Q: What does HSEsol give for orthorhombic CdAsP (#33)?
A: The calculated minimum direct energy gap is 1.92 eV, the calculated band gap including spin-orbit coupling is 1.77 eV, the density is 4.92 g/cc and the E_hull (compound itself excluded from the hull) is 26 meV atom⁻¹.

Q: What does HSE06 give for monoclinic AgGaMo2O8 (#15)?
A: The calculated minimum direct energy gap is 2.60 eV and the calculated band gap including spin-orbit coupling is 2.44 eV.

Task: estimate the HSE06 result for trigonal Rb2LiMnH6 (#164).
Answer: calculated minimum direct energy gap 2.91 eV

Q: What does HSE06 give for NaScCl4 (Pbcn)?
A: The calculated minimum direct energy gap is 5.39 eV.

Q: What does HSE06 give for Cs4Pd(PO4)2 (P-1)?
A: The calculated minimum direct energy gap is 4.09 eV, the density is 4.19 g/cc and the E_hull (compound itself excluded from the hull) is -29 meV atom⁻¹.

Q: What does HSE06 give for Rb2LiScF6 (Fm-3m)?
A: The calculated minimum direct energy gap is 9.39 eV.

Task: estimate the HSE06 result for hexagonal BaZn(CO3)F2 (#176).
Answer: calculated minimum direct energy gap 7.21 eV

Q: What does r2SCAN+rVV10 give for orthorhombic CaAgSb (#62)?
A: The calculated minimum direct energy gap is 0.57 eV.

Q: What does HSE06 give for rhombohedral calcium nitride hydride (Ca2NH) (#166)?
A: The calculated minimum direct energy gap is 2.94 eV.

Q: What does HSE06 give for cubic Na3BiO3 (#217)?
A: The calculated minimum direct energy gap is 4.18 eV.

Task: estimate the r2SCANh result for rhombohedral Mg4ZnSe5 (#160).
Answer: calculated minimum direct energy gap 3.13 eV, density 3.63 g/cc and E_hull (compound itself excluded from the hull) 14 meV atom⁻¹

Q: What does r2SCAN+U give for norrishite (KLiMn2Si4O12)?
A: The calculated minimum direct energy gap is 2.76 eV.

Task: estimate the HSE06 result for monoclinic BaSc2F8 (#5).
Answer: calculated minimum direct energy gap 8.89 eV

Q: What does HSE06 give for orthorhombic CaCl2 (Pnnm)?
A: The calculated minimum direct energy gap is 7.03 eV.
In the lab, CaCl2 (Pnnm) shows a band gap of 10.5 eV (single crystal, XPS and quantum yield).

Task: estimate the HSE06 result for NaGaTe2 (I4/mcm).
Answer: calculated minimum direct energy gap 1.04 eV and calculated band gap including spin-orbit coupling 0.76 eV

Q: What does HSE06 give for rhombohedral HgZnS2 (#160)?
A: The calculated minimum direct energy gap is 1.39 eV, the density is 6.00 g/cc and the E_hull (compound itself excluded from the hull) is 33 meV atom⁻¹.

Task: estimate the HSE06 result for tetragonal HgCd4S5 (#82).
Answer: calculated minimum direct energy gap 1.77 eV

Task: estimate the HSE06 result for cubic K2TeCl6 (Fm-3m).
Answer: calculated minimum direct energy gap 3.42 eV

Task: estimate the HSE06 result for monoclinic BaBi2W4O16 (#15).
Answer: calculated minimum direct energy gap 4.47 eV

Task: estimate the HSE06 result for CaIrO3-type alumina.
Answer: calculated minimum direct energy gap 6.49 eV
Measurements on Al2O3 (α, R-3c) find a band gap of 8.8 eV (300 K).

Task: estimate the r2SCAN+U result for CaIrO3-type ferric oxide.
Answer: calculated minimum direct energy gap 1.89 eV
In experiments on Fe2O3 (corundum, R-3c), the smallest direct gap is 2.58 eV (photoelectrochemical spectral response).

Q: What does r2SCAN give for Y5Mo2O12 (C2/m)?
A: The calculated minimum direct energy gap is 0.47 eV and the calculated band gap including spin-orbit coupling is 0.39 eV.

Task: estimate the HSE06 result for monoclinic NaBiO2 (#15).
Answer: calculated minimum direct energy gap 1.97 eV

Task: estimate the HSE06 result for orthorhombic CaY2O4 (#62).
Answer: calculated minimum direct energy gap 5.32 eV

Q: What does HSE06 give for Sr2CdAs2 (Cmc21)?
A: The calculated minimum direct energy gap is 1.19 eV, the density is 5.00 g/cc and the E_hull (compound itself excluded from the hull) is -72 meV atom⁻¹.

Q: What does HSE06 give for InP3O9 (Cc)?
A: The calculated minimum direct energy gap is 6.67 eV.

Task: estimate the HSE06 result for HfZrSeS5 (Pm).
Answer: calculated minimum direct energy gap 1.91 eV

Q: What does HSE06 give for tetragonal MgCdGe2P4 (#82)?
A: The calculated minimum direct energy gap is 2.18 eV and the calculated band gap including spin-orbit coupling is 2.17 eV.

Q: What does HSE06 give for tetragonal Ba3Sc2O5Cl2 (#139)?
A: The calculated minimum direct energy gap is 5.48 eV.

Q: What does HSE06 give for orthorhombic In3AlF6 (#71)?
A: The calculated minimum direct energy gap is 3.95 eV.

Q: What does HSE06 give for Y2MnFeO6 (P21/c)?
A: The calculated minimum direct energy gap is 2.23 eV and the calculated band gap including spin-orbit coupling is 2.21 eV.

Task: estimate the HSE06 result for BaAlH5 (Pna21).
Answer: calculated minimum direct energy gap 3.80 eV